crystal & symmetry & case & functional & electron mobility averaged over all directions at room temperature [cm²/Vs] & ab-plane electron mobility μ$_e$ at room temperature [cm²/Vs] & μ$_n$ (∥ c, T = 300 K) [cm²/Vs] \\
\hline
tetragonal ZnMgO$_2$ & #129 & 8 GPa & PBEsol on HSE06 bands + spin-orbit coupling & 286.2 & 294.5 & 269.6 \\